{"compound": "sulfur tetrafluoride", "space_group": "P212121, orthorhombic", "method": "r2SCAN+rVV10", "net magnetic moment [μB/atom]": 0.0}
{"compound": "Ce2Ni5B4", "space_group": "C2/m", "method": "r2SCAN", "net magnetic moment [μB/atom]": 0.0}
{"compound": "CuHg2GaTe4", "space_group": "Pmn21, orthorhombic", "method": "r2SCAN+rVV10", "net magnetic moment [μB/atom]": 0.0}
{"compound": "ordered AgIn0.5Al0.5Se2", "space_group": "I-4, tetragonal", "method": "r2SCAN", "net magnetic moment [μB/atom]": 0.0}
{"compound": "scandium zirconate", "space_group": "R-3, rhombohedral", "method": "r2SCAN", "net magnetic moment [μB/atom]": 0.0}
{"compound": "Mg26PdSe27", "space_group": "Fm-3m, cubic", "method": "B3LYP", "remark": "the magnetic order is undecided", "net magnetic moment [μB/atom]": 0.0}
{"compound": "Y16Rh15Sn", "space_group": "Fm-3m, cubic", "method": "r2SCAN", "net magnetic moment [μB/atom]": 0.0}
{"compound": "Na3Mg2SbO6", "space_group": "C2/m, monoclinic", "method": "HSE06", "net magnetic moment [μB/atom]": 0.0}